DFT results

SevenNet-l3i5+D3(BJ) (machine-learned potential) run on RbLiSnBr5Cl in P1, #1 finished: transverse speed of sound in a polycrystal = 1.176 km/s, elastic Debye temperature = 122.2 K
HSE06 run on RhNi2Te6 in P-31m, #162, (11-20) surface, 6.7 Å film finished: work function = 5.2 eV
PBEsol run on Pd4Ge in Cmmm, #65, (1 0 0) surface, 8.0 Å film finished: density of states within about 0.2 eV of the Fermi level = 0.426 states/eV per atom
HSE06 run on SrClBr in Pm, #6, neutral Sr vacancy (next to 4 Br and 3 Cl), 24-atom cell finished: theoretical gap between filled and empty levels = 2.820 eV
MACE-MPA-0 (machine-learned potential) run on IrIn2O6 in P4_2/mnm, #136 (remark: without LO-TO splitting) finished: top optical phonon = 682 cm-1
r2SCAN+D3(BJ)-ATM run on MoReS4 in Pm, #6 (remark: doubtful: the gap is so narrow that the bands may be inverted) finished: mean electron mass = 1.46 m_e
HISS+SOC run on BaTiO3 in C2/m, (001) surface, 18.1 Å film finished: theoretical smallest direct gap = 5.571 eV; vs measured: bulk BaTiO3 (P4mm): smallest direct gap = 3.05 eV (298 K, optical absorption)
r2SCAN run on YZnAsO in R-3m, #166, (11-20) surface, 3.9 Å film finished: electron affinity = 3.0 eV
PBEsol run on Ti4CSb2P in P-3m1, #164 finished: density of states within about 0.4 eV of the Fermi level = 0.604 states/eV per atom
r2SCAN+D3(BJ) run on TaTe4I in P-1, #2, nanosheet, 2 layers finished: electron affinity = 4.7 eV
rSCAN run on Sr3Fe2SnO9 in P-3m1, #164 finished: net moment = 0.5 μB/atom
r2SCAN+rVV10 run on Sr4HgPb2 in R-3m (remark: doubtful: it includes the strain energy of another functional's geometry) finished: energy of formation = -0.7 eV/atom
r2SCAN+D3(BJ) run on Cs2HgSnTe4 in I-42m, Au substituting for Hg, 1 in 4 finished: substitution energy = 1.2 eV
mBEEF run on ZrTiS2Se2 in P2/m, sheet, 1 layer (remark: doubtful: it includes the strain energy of another functional's geometry) finished: energy of formation = -1.4 eV/atom
rVV10 run on Ti2Sn3Se10 in P-1, #2, I-for-Se substitution (site 2 of 5), 1 in 20 finished: lattice constant a = 3.806 Å, lattice constant b = 9.072 Å, lattice constant c = 12.06 Å, mean distance from the doped site to its 3 nearest neighbours = 3.056 Å, change in volume per atom = 3.137 %
EAM (force field) run on Pt2AuCu2Pd3 in C2/m, #12 finished: transverse speed of sound in a polycrystal = 1.921 km/s, elastic Debye temperature = 266.5 K
r2SCAN run on KFeS3 in R-3m finished: bulk modulus = 38 GPa
TM run on TiVMoCo in F-43m, #216 (remark: doubtful: it includes the strain energy of another functional's geometry) finished: energy of formation = -0.2 eV/atom
HSE12s run on V2CAs2 in R-3m, sheet, 2 layers finished: density of states within about 0.2 eV of the Fermi level = 0.387 states/eV per atom
PET-OMat-S (machine-learned potential) run on Ge3Si2C3 in Fmm2, #42, neutral Ge antisite on the C site (site 2 of 2), 40-atom cell, from the pure elements finished: defect formation energy = 0.3 eV
v2-sregTM run on Mg4AuCu in I422, #97, Ag-for-Cu substitution, 1 in 4 finished: density of states within about 0.4 eV of the Fermi level = 0.356 states/eV per atom
PET-OMat-S (machine-learned potential) run on Pt9In2Bi in P4/mmm, #123, Sb-for-Bi substitution, 1 in 4 finished: substitution energy = -0.6 eV
AM05 run on C15 PuRh2, neutral Pu vacancy, 24-atom cell finished: density of states within about 0.4 eV of the Fermi level = 2.190 states/eV per atom, spin polarisation near the Fermi level = 76.69 %, net spin moment of the cell = 31.04 μB, largest spin moment on one atom = 4.875 μB
LDA run on ZrSnSe4 in C2/m, #12, nanosheet, 1 layer finished: work function = 6.1 eV